Computed values

Formula; Symmetry; System; Functional; Result
Ir₄YSr; No. 216; -; DFT (PBEsol); N(E) within ~0.4 eV of EF 0.783 states/eV per atom
GaPt₆Mg; No. 123; Al-for-Pt substitution (next to 4 Mg and 8 Pt), 1 in every 24 substituted; vdW-DF3-opt1; N(E) within ~0.4 eV of EF 0.621 states/eV per atom
Fe₄ZnMnO₈; No. 216; neutral antisite Mn on the Fe sublattice, 28 atoms/cell; DFT (PBEsol); "N(E) within ~0.4 eV of EF 0.617 states/eV per atom; spin polarization P close to the Fermi level -84.36 %; total spin magnetic moment of the cell 19 Bohr magnetons; maximum spin magnetic moment on a single atom 3.596 Bohr magnetons"
Ba3RuFe2O9; P-3m1; neutral O vacancy (next to 1 Fe and 1 Ru), 30-atom cell; r²SCAN+rVV10; "N(E) within ~0.4 eV of EF 0.228 states/eV per atom; spin polarization P close to the Fermi level -20.67 %; total spin magnetic moment of the cell 23.96 Bohr magnetons; maximum spin magnetic moment on a single atom 3.825 Bohr magnetons"
Ga₂MgCa; No. 123; -; r²SCAN+rVV10+SOC; N(E) within ~0.4 eV of EF 0.298 states/eV per atom
GaAlAuCuTa₈; No. 89; -; vdW-DF2; N(E) within ~0.4 eV of EF 0.723 states/eV per atom
Y₈GeAs₃Te₄; No. 166; Se-for-Te substitution (site 1 of 2), 1 in every 8 substituted; DFT-LDA; N(E) within ~0.4 eV of EF 0.334 states/eV per atom
Al₄Ni₂CoTi; No. 123; neutral antisite Co on the Al sublattice, 32 atoms/cell; r²SCAN+rVV10; N(E) within ~0.4 eV of EF 0.558 states/eV per atom
BaRh3Ge2; P6/mmm; La substituting for Ba, 1 in 6; HISS; N(E) within ~0.4 eV of EF 0.239 states/eV per atom
Fe3Ge; Pm-3m; Ir substituting for Fe, 1 in 24; DFT (PBEsol); "N(E) within ~0.4 eV of EF 0.913 states/eV per atom; spin polarization P close to the Fermi level -53.36 %; maximum spin magnetic moment on a single atom 2.225 Bohr magnetons"
AlCo₂Si₂; No. 164; Ag-for-Co substitution, 1 in every 12 substituted; HSE06 hybrid DFT; N(E) within ~0.4 eV of EF 0.184 states/eV per atom
Zn₃IrSc₄; No. 123; Ta-for-Sc substitution, 1 in every 16 substituted; DFT (PBEsol); N(E) within ~0.4 eV of EF 0.626 states/eV per atom